Calculated properties

freestanding (101)-oriented Hf0.5Zr0.5O2 thin film 8 cation layers thick, cut from the ferroelectric orthorhombic Pca2_1 phase, polar axis c, Hf and Zr in alternate planes, with 1 × (O replaced by N on the positive face and O replaced by F on the negative face) per 37 Å² cell by r2SCAN+rVV10 (remark: not checked against measurements) → in-plane surface stress τ in the direction of the 5.04 Å cell vector (positive in tension) -0.86 N/m, surface stress τ transverse to the 5.04 Å unit-cell edge (τ > 0 tensile) 3.79 N/m, shear surface stress along the 5.04 Å cell edge (absolute value) 0.67 N/m
a free-standing (110) film of 8 cation layers cut from polar orthorhombic (Pca21) HfO2, polar axis c, with 1 × (O replaced by NH) on each face per 36 Å² cell by r2SCAN+rVV10 (remark: not checked against measurements) → in-plane surface stress τ in the direction of the 5.04 Å cell vector (positive in tension) -3.10 N/m, surface stress τ transverse to the 5.04 Å unit-cell edge (τ > 0 tensile) 0.45 N/m, shear surface stress along the 5.04 Å cell edge (absolute value) 0.02 N/m